Calculated properties

Formula & Symmetry & System & Functional & Mean radial displacement of the defect's first coordination shell (positive outward) [Å] & Largest host-atom relaxation distance [Å] \\
\hline
Cu4PdSb & F-43m & neutral antimony-on-copper antisite defect (SbCu), 24-atom simulation cell & r2SCAN & 0.069 & 0.260 \\
Al5Rh4Ir & P4/mmm & neutral rhodium-site vacancy (VRh) (site 1 of 2), 40-atom simulation cell & r2SCAN & -0.074 & 0.077 \\
Sc4PdZnAl2 & R-3m & neutral Zn-on-Sc antisite (next to 4 Al, 1 Pd and 3 Zn), 32-atom cell & r2SCAN & -0.090 & 0.368 \\
Nb3Ca2O8 & C2/m & neutral niobium-site vacancy (VNb) (site 2 of 2), 26-atom simulation cell & r2SCAN & 0.132 & 0.268 \\
CoIr2Mo & Cmcm & neutral cobalt-site vacancy (VCo), 32-atom simulation cell & r2SCAN & -0.012 & 0.076 \\
AuPt3As8 & R-3 & neutral arsenic-site vacancy (VAs) (next to 1 As, 1 Au and 2 Pt), 24-atom simulation cell & r2SCAN & -0.074 & 0.348 \\
ordered Sr0.8Ca0.2Te & I4/mmm & neutral tellurium-site vacancy (VTe) (next to 6 Sr), 30-atom simulation cell & r2SCAN & -0.048 & 0.075 \\
InSc4YN6 & P3m1 & neutral indium-on-scandium antisite defect (InSc) (site 4 of 4), 36-atom simulation cell & r2SCAN & 0.067 & 0.069 \\
In6TeS2Se3 & Cm & neutral sulfur-site vacancy (VS) (site 2 of 2), 36-atom simulation cell & r2SCAN+D3(BJ) & -0.275 & 0.448 \\
La4GeAsS2 & P2/m & neutral As vacancy, 32-atom cell & r2SCAN & 0.041 & 0.041 \\
RuLa2BaO6 & R-3 & neutral lanthanum-site vacancy (VLa), 40-atom simulation cell & r2SCAN & 0.136 & 3.091 \\
Ga4InP4Sb & Imm2 & neutral gallium-on-phosphorus antisite defect (GaP) (next to 4 Ga), 30-atom simulation cell & r2SCAN & 0.024 & 0.106 \\
Cd4Mg3S4Se3 & P1 & neutral sulfur-site vacancy (VS) (next to 1 Cd and 3 Mg), 28-atom simulation cell & HSE06 & -0.167 & 0.843 \\
Rh5Sc6Ge & Immm & neutral germanium-on-rhodium antisite defect (GeRh) (site 3 of 3), 24-atom simulation cell & r2SCAN & 0.031 & 0.097 \\
CeCuGe & P63/mmc & neutral Ce vacancy, 24-atom cell & PBEsol & 0.002 & 0.063 \\
Zn5SSe2Te2 & Cm & neutral zinc-site vacancy (VZn) (next to 1 Se and 3 Te), 30-atom simulation cell & r2SCAN & -0.190 & 0.216 \\